Calculated properties

Calculations on a Ta-for-Hf substitution (Ta_Hf) in monoclinic HZO (space group Pc, monoclinic) (ordered alloy, lowest-energy configuration for each charge state) with DFT (r2SCAN) (remark: the supercell may bias an open shell's anisotropy; not checked against measurements) yield a minimum principal component of the elastic dipole tensor for q = 0 (positive = expansive) of -3.0 eV, an intermediate eigenvalue of the elastic dipole tensor in charge state 0 (positive for lattice expansion) of -2.1 eV and a maximum eigenvalue of the elastic dipole tensor P_ij for q = 0 (positive = expansive) of -1.1 eV.
With transition-state theory on rev-vdW-DF2//r2SCAN+rVV10, we obtain for the reaction [C3H7O]* + MoCl5 → Cl* + [C3H7O]MoCl4 at a full inhibitor layer of isopropanol (bound by iPrOH + OH* → C3H7O* + H2O; 3.6 per nm²), less one molecule per cell, on OH-terminated amorphous Al2O3 (7.2 OH nm⁻²) (A = 1.11 nm², P = 10 Pa) (remark: not checked against measurements; an unconfirmed saddle; one patch of a glass that a learned potential made; the slab has a lower form; with estimated vibrations) an Arrhenius activation energy for reaction from the adsorbed state (400 °C) of 0.18 eV, a log10 of the surface reaction rate constant relative to the adsorbed state, k in s⁻¹, T = 400 °C of 11.9, a log10 k_r (reverse reaction, k_r in s⁻¹) at 400 °C of 8.0 and a log10 γ (γ = reaction probability per collision) at 400 °C of -2.3.
With DFT (r2SCAN), we obtain for an O atom (bonded to 2 Ga and 1 Zn; 3.93 Å from the defect) at interstitial H (charge +1; as a hydroxyl; nearest metals Ga at 2.3 Å, Ga at 2.3 Å, Zn at 2.5 Å, In at 2.9 Å and In at 3.0 Å) in InGaZnO4 in a low-density amorphous state at 5.53 g/cm³ (remark: such values missed their lab check; a learned potential made the glass; includes a lasting rearrangement of the glass) a ¹⁷O quadrupolar coupling constant C_Q of 4.60 MHz and a quadrupole asymmetry parameter η of 0.74.
With ωB97M-V with measured sublimation enthalpies and rev-vdW-DF2's formation energy of the solid, we obtain for the reaction TiBr4(g) + 7/3 [AlI3]2(g) + 7/2 H2(g) → TiAl(s) + 1/6 AlBr3(g) + 7/2 AlBrI2(g) + 7 HI(g) (remark: this method missed its lab check) an enthalpy of reaction at 298 K of 7.70 eV.
With ωB97M-V//ωB97X-D3(BJ), we obtain for the dissociation of SiH3(NCO)⁺ into SiH3 and NCO⁺ in the gas phase (remark: not checked against measurements) a dissociation energy D_0 of 5.88 eV.
With PBEsol (partly with r2SCAN force constants) + T-matrix and Boltzmann transport, we obtain for a La-for-Si substitution (La_Si) in beta-silicon nitride (orientationally averaged, 1×10²⁰ cm⁻³ defects in the -1 charge state, La displaced on relaxation into an interstitial–vacancy-like pair, without phonon–carrier scattering) (remark: the same calculation in r2SCAN missed its lab check on dopants that give free carriers; the defect's scattering is probably a little low; this method makes the pure crystal's conductivity far too high) a lattice thermal conductivity at 300 K with a boundary scattering length of 20 nm of 13.9 W/(m·K), a lattice thermal conductivity at 300 K with a boundary scattering length of 100 nm of 23.1 W/(m·K) and a lattice thermal conductivity at 300 K with a boundary scattering length of 1000 nm of 33.1 W/(m·K).
With r2SCAN + Boltzmann transport with a constant mean free path, we obtain for Sr3Ag2 (space group R-3) (r2SCAN structure) (remark: this method missed its lab check; the bands' parts of the mean Hall coefficient nearly cancel, so unequal scattering could change even its sign) an ordinary Hall effect (OHE) coefficient in a weak a-axis magnetic field at 295 K (negative for electrons) of -1.54 ×10⁻¹⁰ m³/C, a normal Hall coefficient at 295 K in a weak magnetic field parallel to c (negative for n-type conduction) of -0.063 ×10⁻¹⁰ m³/C and an orientationally averaged weak-field ordinary Hall coefficient at 295 K of -1.05 ×10⁻¹⁰ m³/C.
Calculations on zinc-blende-type GaN alloyed with Sc at a cation fraction of 33.3% (0 GPa, Ga32Sc16N48 quasirandom supercell, single configuration) with DFT (PBEsol) (remark: not checked against measurements) yield an energy relative to the wurtzite phase of 63.0 meV per formula unit.
Calculations on the reaction HBr* → Br* + H* on Si-terminated C54-TiSi2(111) precovered with 8.8 Br per nm² (1.36 nm² surface supercell) with harmonic transition-state theory on rev-vdW-DF2 (remark: this method missed its lab check on clean surfaces' barriers; the surface itself rearranges; an adsorbed state may be short-lived; the layer has a lower arrangement that the search missed; the layer rearranges into a higher form than its reference, and a lower one may exist; the search may have missed a lower arrangement of the layer; may include a further rebuilding of the surface; the layer is metastable) yield a log10 k_fwd (s⁻¹) at 200 °C of 3.7, a log10 k_fwd (s⁻¹) at 300 °C of 5.2 and a log10 k_fwd (s⁻¹) at 400 °C of 6.3.
With ωB97M-V/SMD//B3LYP-D4 with no outer waters and a literature proton hydration energy, we obtain for the ionic dissociation of C2H3N3 in liquid H2O yielding C2H2N3⁻ + H⁺ (ligand, in any protonation state: 1,2,4-triazole) (remark: this method missed its lab check; the method's mean absolute error on like measurements is 3.0 log units) a pK_a at 25 °C of 13.2 and a Δ_rG° at 25 °C of 75.2 kJ mol⁻¹.
Calculations on the bcc Mo(110) / Lu-terminated C15 Al2Lu(111) junction (from bottom to top, 14:4 cell coincidence, strain no more than 2.9%, close-packed rows aligned) with r2SCAN + Landauer transport (remark: this method missed its lab check on sharp joins of pure metals; an idealized interface; it has moments that may be an artifact) yield a resistance–area product (RA) of 2.19 fΩ m², a mean electron reflection probability for incidence from the lower Mo of 75.3 %, a mean electron reflection probability, upper Al2Lu side of 48.0 % and an area-normalised Landauer conductance, G/A of 0.2817 ×10¹⁵ S/m².
Calculations on a pair of substitutional molybdenum (replacing aluminum) and interstitial oxygen atoms in tetragonal copper dialuminide (space group I4/mcm, tetragonal) (θ phase structure, 96-site supercell, 3.88 Å apart, sharing no host neighbours, O beside 4 Al) with DFT (r2SCAN) yield a shortest O-Al interatomic distance of 1.87 Å.
Calculations on a C atom (bonded to 3 H and N; the lower in binding energy of 2 such; one of 2 alike) of gaseous bis(1-dimethylamino-2-methyl-2-propoxo)germanium (Ge(dmamp)2) (molecule in vacuo) with RPBE ΔSCF on r2SCAN+rVV10 geometries yield a binding energy E_b of the carbon 1s level with respect to the vacuum level on a scale anchored to one measured peak of 290.77 eV and a C 1s BE shift from C with 4 bonded H neighbors in CH4 vapor of -0.07 eV.
With B3LYP-D4/C-PCM, we obtain for the third transition state in the aqueous cleavage of the Si-Ge bond of Si(OSiH3)3-GeH3 (a cluster model of SiGe under its native oxide) by HF2⁻ (3 further explicit waters, etchant at 1 mol/L, associative path; at this point: 2 H transfers) a Si–Ge distance to the leaving group of 4.305 Å and a magnitude of the imaginary wavenumber of 944 1/cm.
With DFT (r2SCAN), we obtain for Na at an interstitial site (Na_i) in monoclinic Al7BN8 (space group Cm, monoclinic) (ordered alloy) (remark: a lower state may be missing) a number of unpaired spins in charge state +1 of 0.0, a number of unpaired spins in charge state 0 of 1 and a Na local moment for q = 0 (PAW sphere) of 0.01 μB.
With DFT (r2SCAN), we obtain for orthorhombic BaIn2 (space group Imma, orthorhombic) (r²SCAN geometry, a < b < c setting) a ⟨v_F⟩ of 5.86 ×10⁵ m/s.
With rev-vdW-DF2, we obtain for Al(CH3)3/Mo(111) (remark: this method missed its lab check; some starts fell apart, so it may be short-lived) an adsorption energy (negative values indicate binding) of -3.10 eV and a formation energy (reference species: Al(s), CH4(g), H2(g)) of -1.09 eV.
With transition-state theory on optB88-vdW//r2SCAN+rVV10, we obtain for the reaction N-H* + Ru(EtCp)2 → N-Ru(EtCp)* + EtCpH (Ru(EtCp)2 = bis(ethylcyclopentadienyl)ruthenium) on AlN(0001), with NH2 on three in four of the top Al atoms and NH3 on the rest (1.00 nm² cell, gas at 10 Pa) (remark: r2SCAN+rVV10 missed its lab check on sticking probabilities; a lower path may exist; crowded by its periodic images; the polar slab has an unscreened field) an Arrhenius activation energy for reaction from the adsorbed state (250 °C) of 3.25 eV and a log10 of the surface reaction rate constant relative to the adsorbed state, k in s⁻¹, T = 250 °C of -18.4.
With RPBE//r2SCAN+rVV10, we obtain for the reaction Ni* + 2 Cl* + 2 HNMe2(g) → Ni vacancy + Ni(NMe2)2(g) + 2 HCl(g) at a top Ni atom (originally bonded to 5 Cl) on NiCl2(10-14) (1.44 nm² cell) (remark: r2SCAN+rVV10 missed its lab check on which materials etch; its electronic state is in doubt) an overall reaction energy per removed atom of 2.78 eV.
With harmonic transition-state theory on RPBE//rev-vdW-DF2, we obtain for the reaction (EtCp)* → cyclo[C(CHCH3)CHCHCHCH]* + H* on Al-terminated RuAl(100) a log10 k_fwd (s⁻¹) at 200 °C of 0.4, a log10 k_fwd (s⁻¹) at 300 °C of 2.5, a log10 k_fwd (s⁻¹) at 400 °C of 4.0 and a log10(k_rev/s⁻¹) at 300 °C, per site at unit coverages of 1.0.
Calculations on the band of the Si-N stretch of NH bonded to Mo and Si (mixed with the Mo-N stretch of NH bonded to Mo and Si; motion of the slab's own bonds; one mode per cell) at the reacting site after the step N-H* + MoO2Cl2 → N-MoO2Cl* + HCl on NH2/H-terminated Si(100)-(2×1) (one of each per dimer, all NH2 on the same side of the dimer row) (1.2 nm² supercell) with r2SCAN+rVV10 (remark: the product may have lower forms) yield a ν̃_harm of 589 1/cm and a harmonic frequency ω of the deuterated analog (D for H) of 584 1/cm.
Calculations on the reaction SiH2CH3* → SiHCH3* + H* on Ni(111) with harmonic transition-state theory on RPBE//rev-vdW-DF2 yield a log10 k_fwd (s⁻¹) at 200 °C of 13.0, a log10 k_fwd (s⁻¹) at 300 °C of 13.1, a log10 k_fwd (s⁻¹) at 400 °C of 13.1 and a log10(k_rev/s⁻¹) at 300 °C, per site at unit coverages of 10.5.
With PBEsol ΔSCF on r2SCAN+rVV10 geometries, we obtain for a C atom (in C6H15NSi; bonded to H, N and 2 C; one of 2 alike) of reacted SiH3(NiPr2) (split into C6H15NSi (on Co) and 2 × H (on Co)) on clean (0001) surface of cobalt (areal coverage of 1.19 per square nanometer) (remark: not checked against measurements; other products may be lower; the hole is probably overscreened in this small cell) a core-level C 1s binding-energy shift (relative to C bonded to H, N and 2 C in gaseous SiH3(NiPr2), after adding the adsorbate-free surface's work function) of -0.39 eV.
With hybrid DFT (HSE06), we obtain for tetragonal SrPd2As2 (space group I4/mmm, tetragonal) (r2SCAN-optimized geometry) a ρ₀λ product along a (constant mean free path approximation) of 17.5 ×10⁻¹⁶ Ω m², a (ρ₀λ)_c, constant mean free path of 11.8 ×10⁻¹⁶ Ω m² and a ρλ (constant λ, from direction-averaged σ) of 15.0 ×10⁻¹⁶ Ω m².
Calculations on the unimolecular decomposition of C2F5Cl(g) to CF3CFCl(g) and F(g) (parent molecule: chloropentafluoroethane) with CCSD(T)//ωB97X-D3(BJ) (remark: not checked against measurements) yield a bond dissociation energy D_0 of 4.98 eV.
With detailed balance with unit sticking on rev-vdW-DF2, we obtain for CH3CH(CH3)CH3/Ru(10-11) (remark: this method missed its lab check on binding energies) a log10(k_des/s⁻¹) at 200 °C of 9.5, a log10(k_des/s⁻¹) at 300 °C of 10.4 and a log10(k_des/s⁻¹) at 400 °C of 11.1.
With DFT (r2SCAN), we obtain for a B-for-As substitution (B_As) in zinc-blende aluminum arsenide (in the q = -2 charge state) a B off-site displacement Δr of 0.00 Å.
With harmonic transition-state theory on RPBE//rev-vdW-DF2, we obtain for dissociation of H from adsorbed AlH3(N(CH3)3), leaving AlH2(N(CH3)3)* with H* also adsorbed, at Cu(111) (remark: it probably has a faster way to split) a log10 k_fwd (s⁻¹) at 200 °C of 12.2, a log10 k_fwd (s⁻¹) at 300 °C of 12.4, a log10 k_fwd (s⁻¹) at 400 °C of 12.5, a log10(k_rev/s⁻¹) at 300 °C, per site at unit coverages of 11.2 and a log10 γ at 300 °C, γ = reaction probability per gas-surface collision of -0.4.
With binary-encounter-Bethe (BEB) theory on Hartree-Fock orbitals with an ωB97M-V threshold, we obtain for gaseous GaMe(O2CH) (name: (formato)(methyl)gallium) (remark: not checked against measurements) a maximum total electron ionization cross section σ_max of 10.1 Å² and an electron kinetic energy at the ionisation cross-section peak (E_peak) of 86 eV.
With DFT (r2SCAN), we obtain for an O atom (bonded to 2 In and 1 Zn; 3.56 Å from the defect) at an O vacancy (charge +2; the missing O was bonded to 4 In; nearest metals In at 2.4 Å, In at 2.6 Å, In at 2.6 Å, In at 2.7 Å and Ga at 3.8 Å) in amorphous In-Ga-Zn oxide (In:Ga:Zn = 3:2:1) (remark: not checked against measurements; a learned potential made the glass; without the cell's charged background, about 0.2 eV higher per unit of positive charge; with the core hole its sign may differ) a ΔE_B(O 1s, initial state) with respect to the pristine-film O average of -0.53 eV and an initial-state O 1s core-level shift (CLS) from the same atom's binding energy in the pristine structure of 0.14 eV.
Calculations on an excess In atom dissolved in methylated organosilicate (SiCOH), one –CH3 per Si (q = +1, mean over supercells) with PBEsol on r2SCAN geometries (remark: not checked against measurements; the glass is a bond-switching model) yield an overall barrier to travel 10 Å from the most stable position of 0.80 eV.
Calculations on a pair of neutral S and Tl atoms in vacuum (lowest state found, V(r)/(Z_1Z_2e²/4πε_0r)) with scalar-relativistic r2SCAN (remark: not checked against measurements) yield an interatomic screening function at 0.3 Å separation of 0.123, an interatomic screening function at 0.35 Å separation of 0.0965, an interatomic screening function at 0.4 Å separation of 0.0768, an interatomic screening function at 0.45 Å separation of 0.0615, an interatomic screening function at 0.5 Å separation of 0.0497 and an interatomic screening function at 0.6 Å separation of 0.0338.